First-principles data

- β-Si₃N₄(0001) with surface densities of 6.0 nm⁻² for NH₂ and 6.0 nm⁻² for NH, band of the wag of NH2 bonded to Hf and Si (mixed with the twist of NH2 bonded to Hf and Si; the higher in wavenumber of 2 such; one mode per cell) at the reacting site before the step N-H* + N-Hf(NH2)3* → (N)2Hf(NH2)2* + NH3 (earlier: HfCl4 binds at N-H and loses Cl as HCl, then NH3 replaces the grafted group's Cl with NH2, releasing HCl (three times)), A_cell = 1.5 nm²: r2SCAN+rVV10 (remark: such values missed their lab check in r2SCAN+rVV10) harmonic normal-mode frequency 965 cm^-1
- hydroxylated m-HfO₂(001) surface at a bridging OH coverage of 7.6 nm⁻², band of the antisymmetric Hf-O stretch of OH bonded to three Hf (mixed with the antisymmetric Hf-O stretch of OH bonded to two Hf; one mode per cell) at the reacting site after the step O-H* + HfCl4 → O-HfCl3* + HCl, A_cell = 1.1 nm²: DFT-PBEsol (remark: such values missed their lab check in r2SCAN+rVV10; the product may have lower forms; less sure, as it couples to atoms that were held) harmonic normal-mode frequency 400 cm^-1
- α-quartz germania [P3₁21], Hf_Ge–Hᵢ center, charge +1, C1 symmetry, local vibrational mode: the 3rd highest of 3, mostly of atoms other than the defect's H, in a phonon gap: DFT-r2SCAN (remark: its lab check passed, but had no case like this; may lie within the host's longitudinal optical band) mode frequency (harmonic) 649 cm^-1
- α-cristobalite SiO2(101) with 4.9 single silanols per nm², band of the umbrella of CH3 bonded to N (one mode per cell) at the reacting site before the step O-Hf(C5H5)(NMe2)(OH)* + H2O → O-Hf(C5H5)(OH)2* + HNMe2 (earlier: HfCp(NMe2)3 binds at O-H and loses NMe2 as HNMe2, then H2O replaces the grafted group's NMe2 with OH, releasing HNMe2), 1.6 nm² cell: r2SCAN+rVV10 (remark: such values missed their lab check in r2SCAN+rVV10) harmonic normal-mode frequency 1432 cm^-1, harmonic frequency of the deuterated isotopologue (D replacing H) 1047 cm^-1
- indium(III) phosphide, O_P–O_P center, charge +2, C2v symmetry, local vibrational mode: the highest of 6, shared by the defect's O and O: DFT-r2SCAN (remark: the structure may be metastable in r2SCAN) mode frequency (harmonic) 418 cm^-1, harmonic vibrational frequency (64-site supercell, single k-point) 422 cm^-1, harmonic vibrational wavenumber after ¹⁶O → ¹⁸O substitution of both defect O atoms 395 cm^-1
- H–Ge(100)(2×1) with one Ge–H bond per dimer atom, band of the N-C stretch of CH2 bonded to C and N (mixed with the rock of CH3 bonded to N; the higher in wavenumber of 2 such; one mode per cell) at the reacting site after the step Ge-H* + Hf(NEtMe)4 → Ge-Hf(NEtMe)3* + HNEtMe, A_cell = 1.3 nm²: rev-vdW-DF2 (remark: the product may have lower forms) harmonic normal-mode frequency 1231 cm^-1
- otherwise H-covered Si(110), band of the Si-H stretch of SiH bonded to Ge and two Si (one mode per cell) at the reacting site after the step BH3(g) → BH2* + H* (at two bonded surface atoms (bare Ge and bare Ge)), 1.3 nm² cell: rev-vdW-DF2 (remark: the product may have lower forms) harmonic normal-mode frequency 2077 cm^-1
- clean Mo(110), band of the Mo-C stretch of C bonded to three Mo and O (one mode per cell) at the reacting site after the step Ru(dmbd)(CO)3 → Ru(dmbd)(CO)2* + CO* (dmbd = 2,3-dimethylbutadiene), A_cell = 1.1 nm²: DFT-PBEsol (remark: such values missed their lab check in r2SCAN+rVV10; the product may have lower forms) harmonic normal-mode frequency 416 cm^-1
- a-InGaZnO₄ surface at a coverage of 6.9 OH/nm², gain peak (mostly the O-H stretch of hydrogen-bonded OH bonded to Ga and In) in the infrared difference spectrum (after less before, reacting groups only, field normal to the surface, 20 cm-1 line width) of the step O-H* + O-AlCl2* → (O)2AlCl* + HCl (earlier: AlCl3 monomer binds at O-H and loses Cl as HCl), A_cell = 1.2 nm²: r2SCAN+rVV10 (remark: such values missed their lab check in r2SCAN+rVV10; one small patch, and a learned potential made the glass; other bonds also changed, which the equation doesn't show; the product may have lower forms) harmonic normal-mode frequency 2956 cm^-1
- 2H-molybdenum disulphide [P6₃/mmc], Nb_Mo–O_S center, 2H polytype, at the measured lattice, charge -1, Cs symmetry, local vibrational mode: the 2nd highest of 4: DFT-PBEsol (remark: may lie within the host's longitudinal optical band) mode frequency (harmonic) 486 cm^-1
- Ru(0001) with hcp-site O at one-quarter-monolayer coverage in a (2×2) arrangement, band of the antisymmetric deformation of CH3 bonded to Al and Ru (the lower in wavenumber of 2 such; one mode per cell) at the reacting site after the step AlMe3 → AlMe2* + Me*, A_cell = 1.0 nm²: DFT-PBEsol (remark: such values missed their lab check in r2SCAN+rVV10; the product may have lower forms) harmonic normal-mode frequency 1277 cm^-1
- alpha-aluminum oxide, N_O–Zr_Al center, charge -1, C1 symmetry, local vibrational mode: the only one: HSE06 at r2SCAN's lattice (remark: its lab check passed, but had no case like this; may lie within the host's longitudinal optical band) mode frequency (harmonic) 920 cm^-1
- gallium(III) nitride, P_N–Fᵢ center, charge +1, Cs symmetry, local vibrational mode: the 2nd highest of 4, mainly a stretch of Ga-P, in a phonon gap: RPBE at r2SCAN's lattice (remark: its lab check passed, but had no case like this) mode frequency (harmonic) 479 cm^-1